Computed values

Crystal; Space group; Theory; Remark; Net magnetic moment [μB/atom]
Y7Cu16BeO32; P1; HSE06; the magnetic order is undecided; 0.02
tetragonal MgIn10Se16; P-4m2, tetragonal; r2SCAN+rVV10; -; 0.00